Q: What does HSE06 hybrid DFT give for an O dangling bond singly back-bonded to Ge near the interface of GeO₂ on an Ge(110) substrate (1.6 Å into the amorphous GeO2 from interface 1) (remark: one site in one model; one charge is only metastable; the defect moves or rebonds away from this site; a nearby site is lower; a lower state of another sort isn't counted; its rebonding leaves an atom further out short of a bond; this method missed its lab check)?
A: The (+1/0) charge transition level above the Ge VBM is -0.65 eV, the energy from the +1/0 defect level up to the conduction band minimum of germanium is 1.32 eV, the thermodynamic transition level ε(+1/0) relative to the valence band maximum of amorphous GeO₂ is 2.57 eV and the depth of the (+1/0) defect level below the conduction band edge of amorphous GeO₂ is 2.62 eV.